{"formula": "rock salt MgO", "case": "magnesium–oxygen divacancy, charge 0, atom: Mg with 6 O at 1.98 to 2.12 Å, 4.2 Å from the defect", "xc": "HSE06 ΔSCF on r2SCAN geometries", "remark": "such values missed their lab check, which had only other elements; the frozen core may make Mg's shifts 10 to 20% too large", "Mg 2p core-level binding energy shift from the defect-free crystal [eV]": -0.46}
{"formula": "ZnGaInO4", "sg": "P2/m", "case": "complex of a lithium atom occupying a zinc lattice site and a magnesium atom occupying a zinc lattice site, Ga and Zn ordered in rows, charge -1, atom: Mg with 5 O at 1.96 to 2.15 Å, part of the defect", "xc": "HSE06 ΔSCF on r2SCAN geometries", "remark": "such values missed their lab check, which had only other elements; the frozen core may make Mg's shifts 10 to 20% too large", "Mg 2p XPS chemical shift vs. Mg on the Zn site (q = 0) [eV]": -0.47}
{"formula": "wurtzite ZnO", "sg": "P63mc", "case": "complex of a magnesium atom occupying a zinc lattice site and interstitial hydrogen, charge +1, atom: Mg with 4 O at 1.94 to 2.00 Å, part of the defect", "xc": "HSE06 ΔSCF on r2SCAN geometries", "remark": "such values missed their lab check, which had only other elements; the frozen core may make Mg's shifts 10 to 20% too large", "Mg 2p XPS chemical shift vs. Mg on the Zn site (q = 0) [eV]": 0.71}
{"formula": "α-quartz SiO2", "sg": "P3221", "case": "Mg on Si's site next to S on O's site, charge 0, atom: Mg with 4 O at 1.85 to 2.20 Å, part of the defect", "xc": "PBEsol ΔSCF on r2SCAN geometries", "remark": "such values missed their lab check, which had only other elements; the frozen core may make Mg's shifts 10 to 20% too large", "Mg 2p XPS chemical shift vs. Mg on the Si site (q = -2) [eV]": 3.88}